DFT results

DFT (PBE) gives SnPbO3 in Amm2, No. 38 (under biaxial strain of +1.5% in the (010) plane) a strain energy per atom of 4.115 meV per atom and an average in-plane stress (σ_xx + σ_yy)/2 (tensile > 0) of 3.170 GPa.
r2SCAN meta-GGA gives ordered InAs0.5Sb0.5 in P-4m2, No. 115 (remark: without LO-TO splitting) a highest-frequency Γ mode without LO–TO splitting of 197 cm-1.
DFT (PBE) gives GeSi2N4 in P2_1/m, No. 11 a computed band-gap energy of 3.38 eV.
DFT (PBE) gives GaAl2P2N in P3m1 a V/N of 17.3 Å^3/atom.